Simulation summary

Calculations on RbTlTe2 [I-4] with r2SCAN+rVV10 yield a cell volume per atom of 36.1 A^3/atom.
Calculations on the europium platinum zinc germanide EuPtZn₂Ge [I4mm] with r2SCAN yield a maximum local moment m_max of 6.74 μB, a spontaneous magnetization of 0.00 T, a Fermi-level spin polarization magnitude of 0.0 % and a min(E_non-FM) − E_FM of -5 meV per magnetic atom.
Calculations on the sodium chromium fluoride NaCrF₆ [R-3] with r2SCAN+U yield a density ρ of 2.88 g cm⁻³ and a decomposition energy (negative if stable) of -30 meV per atom.
Calculations on Lu₆O₇S₂ [R-3] with r2SCAN yield a net magnetic moment μ of 0.00 μ_B/atom.